Simulation summary

Within r²SCAN, HgMg$_6$Te$_7$ in #119 is found to have a m$_h$* (harmonic average over directions) of 0.600 m₀.